First-principles data

Si(100)-(2×1), with one OH and one H on each dimer, and every OH on the same side of the row, recoil ejection of H from the surface, one trajectory with 5.482 eV imparted along the outward normal to the topmost atom, H, held to the surface by 1 H-O bond, 1.18 nm² surface cell at 0 K / r²SCAN molecular dynamics / normal kinetic energy of the H atom at 1.75 fs: 3.74 eV / normal kinetic energy of the H atom at 4.09 fs: 1.30 eV / normal kinetic energy of the H atom at 8.78 fs: 0.32 eV / normal kinetic energy of the H atom at 16.12 fs: 0.21 eV / normal kinetic energy of the H atom at 24.48 fs: 0.19 eV